First-principles data

When the (010) surface plane of Nb2Tl4S11 in #2 (S-terminated, with Tl, S, S, S, Nb and S beneath) is calculated with r²SCAN+rVV10, the tensile surface stress averaged over directions is 0.1 N/m.
We ran DFT-r2SCAN on the (100) surface plane of Ni2Y3Ge3 in #63 (Ni2Y3Ge3-terminated, with Ni2Y3Ge3 beneath) and found that its tensile surface stress averaged over directions is 1.5 N/m.
When the (111) surface plane of NbH in #66 (H-terminated, with 2 Nb beneath) is calculated with DFT-r2SCAN, the tensile surface stress averaged over directions is 2.5 N/m.
When the (010) surface of AgZnGaSe3 in Cm (ending in AgZnGaSe3 over AgZnGaSe3) is calculated with r²SCAN+rVV10, the tensile surface stress averaged over directions is 0.7 N/m.
We ran DFT-r2SCAN on the (110) surface plane of SnNi6Y12 in #204 (terminated by half a layer of Sn, with YNi beneath) and found that its tensile surface stress averaged over directions is 0.4 N/m.
When the (001) surface of 6H-SrIrO3 in C2/c (ending in half a plane of Ir over O) is calculated with DFT-r2SCAN, the tensile surface stress averaged over directions is -1.3 N/m.
We ran DFT-r2SCAN on the (100) surface plane of FeV2Ge in #40 (terminated by half a layer of V, with VFeGe beneath) and found that its tensile surface stress averaged over directions is 1.5 N/m.
We ran r²SCAN+rVV10 on the (10-1) surface plane of Sn2Ba3P4 in #14 (Sn-terminated, with P beneath) and found that its tensile surface stress averaged over directions is 0.2 N/m.